DFT results

At the B3LYP-D4/C-PCM level, the second transition state in the aqueous cleavage of the Hf-O bond of Hf(OH)3-OZr(OH)3 (a cluster model of doped or mixed HfO2) by HF (3 further explicit waters, etchant at 1 mol/L, a path on which the metal first binds the new group; at this point: Hf-O breaks) shows a magnitude of the imaginary frequency of 86 cm-1.
At the ωB97X-D3(BJ) level, the transition structure for PtH(CH2CHCH2)2(SiCl3) formation from Pt(CH2CHCH2)2 and SiHCl3 by gas-phase oxidative addition (singlet PES) shows a magnitude of the imaginary frequency of 110 cm-1 and a total Hirshfeld charge on the first reactant's atoms of 0.07 e.
According to ωB97X-D3(BJ), the first-order saddle point on the gas-phase protolysis pathway from Si(CH3)3(NH2) + NH3 to Si(CH3)2(NH2)2 + CH4 (singlet PES) has a magnitude of the imaginary frequency of 960 cm-1, a Si-H distance (additional bond between the two reactants) of 2.01 Å, a Si-H Mayer bond order (additional bond between the two reactants) of 0.13 and a total Hirshfeld charge on the first reactant's atoms of -0.22 e.
According to ωB97X-D3(BJ), the first-order saddle point on the gas-phase ligand-exchange pathway from AlF3 + BBr3 to AlBrF2 + BBr2F (singlet channel, step 2 out of 2) has a magnitude of the imaginary frequency of 179 cm-1 and a total Hirshfeld charge on the first reactant's atoms of -0.05 e.
According to ωB97X-D3(BJ), the transition state of the gas-phase abstraction Nb(N(CH3)2)5 + H → Nb(CH3NCH2)(N(CH3)2)4 + H2 (doublet path) has a magnitude of the imaginary frequency of 984 cm-1, a total Hirshfeld charge on the first reactant's atoms of 0.07 e and a net spin population on the first reactant's atoms of 0.46.
According to B3LYP-D4/C-PCM, the second transition state in the aqueous cleavage of the Si-O bond of Si(OH)F2-OH by HF with H3O⁺ (3 further explicit waters, etchant at 1 mol/L, its parts already together, associative path; at this point: H transfer) has a magnitude of the imaginary frequency of 291 cm-1.
At the B3LYP-D4/C-PCM level, the third transition state for cleavage of the Sc–N bond in the ScN cluster model Sc(OH)2(H2O)-NHSc(OH)2(H2O) by HF2⁻ in aqueous solution (3 further explicit waters, etchant at 1 mol/L, a path on which the metal first binds the new group; at this point: Sc-N breaks and H transfer) shows a magnitude of the imaginary frequency of 272 cm-1.
According to ωB97X-D3(BJ), TS(Nb(CH3)3Cl2 + Si2H6 → Nb(SiH3)(CH3)2Cl2 + SiH3CH3, gas-phase silylation) (singlet PES) has a magnitude of the imaginary frequency of 274 cm-1, a Nb-Si distance (additional bond between the two reactants) of 2.60 Å, a Nb-Si Mayer bond order (additional bond between the two reactants) of 0.53, a Nb-H distance (additional bond between the two reactants) of 1.87 Å, a Nb-H Mayer bond order (additional bond between the two reactants) of 0.38 and a total Hirshfeld charge on the first reactant's atoms of -0.11 e.
According to ωB97X-D3(BJ), the oxygen atom transfer TS, Ir(CH2CHCH2)(CO)3 + N2O → IrO(CH2CHCH2)(CO)3 + N2, in the gas phase (singlet channel, step 1 out of 2) has a magnitude of the imaginary frequency of 778 cm-1 and a total Hirshfeld charge on the first reactant's atoms of 0.20 e.
At the ωB97X-D3(BJ) level, the transition state of the gas-phase protolysis TaH2(CH3)Cl2 + H2 → TaH3Cl2 + CH4 (singlet path) shows a magnitude of the imaginary frequency of 996 cm-1, a Ta-H distance (additional bond between the two reactants) of 1.86 Å, a Ta-H Mayer bond order (additional bond between the two reactants) of 0.33 and a total Hirshfeld charge on the first reactant's atoms of -0.03 e.
At the ωB97X-D3(BJ) level, the transition state of the gas-phase abstraction Rh(EtCp)(CO)2 + Cl → Rh(cyclo[C(CH2CH2)CHCHCHCH])(CO)2 + HCl (on the doublet surface) shows a magnitude of the imaginary frequency of 916 cm-1, a total Hirshfeld charge on the first reactant's atoms of 0.19 e and a net spin population on the first reactant's atoms of 0.66.
According to ωB97X-D3(BJ), the transition state of the gas-phase ligand exchange V(N(CH3)2)4 + SiH2Cl2 → V(N(CH3)2)3Cl + SiH2ClN(CH3)2 (doublet path) has a magnitude of the imaginary frequency of 101 cm-1, a total Hirshfeld charge on the first reactant's atoms of 0.25 e and a net spin population on the first reactant's atoms of 0.98.
According to ωB97X-D3(BJ), the first-order saddle point on the gas-phase protolysis pathway from SiI2(CH3)2 + HI to SiI3CH3 + CH4 (singlet PES) has a magnitude of the imaginary frequency of 330 cm-1, a Si-H distance (additional bond between the two reactants) of 1.80 Å, a Si-H Mayer bond order (additional bond between the two reactants) of 0.20 and a total Hirshfeld charge on the first reactant's atoms of 0.29 e.
At the ωB97X-D3(BJ) level, the first-order saddle point on the gas-phase protolysis pathway from RhF6 + CH3CH2OH to Rh(CH3CH2O)F5 + HF (doublet PES, step 2 of 2) (remark: spin-contaminated) shows a magnitude of the imaginary frequency of 182 cm-1, a total Hirshfeld charge on the first reactant's atoms of -0.44 e and a net spin population on the first reactant's atoms of -0.03.
According to ωB97X-D3(BJ), the transition state of the gas-phase protolysis Ti(CH3)2Cp2 + CH3OH → Ti(CH3O)(CH3)2Cp + CpH (singlet path) has a magnitude of the imaginary frequency of 1218 cm-1 and a total Hirshfeld charge on the first reactant's atoms of -0.05 e.
According to ωB97X-D3(BJ), the transition state of the gas-phase oxidative addition RhCp + H2S → RhHCp(SH) (singlet PES) (remark: spin-contaminated) has a magnitude of the imaginary frequency of 468 cm-1, a total Hirshfeld charge on the first reactant's atoms of -0.10 e and a magnitude of the net spin population on the first reactant's atoms of 0.01.
According to ωB97X-D3(BJ), the transition state of the gas-phase ligand exchange Cu(acac)2 + SiCl4 → Cu(acac)Cl + SiCl3OC(CH3)(CHC(CH3)(O)) (doublet path, step 1 of 2; acac: acetylacetonate) has a magnitude of the imaginary frequency of 48 cm-1, a total Hirshfeld charge on the first reactant's atoms of 0.25 e and a net spin population on the first reactant's atoms of 0.94.